DFT results

Task: estimate the PBE0-D3(BJ)//ωB97X-D3(BJ) result for gaseous MoBr2(CO)3⁺ (doublet, cation of: dibromotricarbonylmolybdenum).
Answer: electronic spin-state splitting E$_{quartet}$ − E$_{doublet}$ 0.36 eV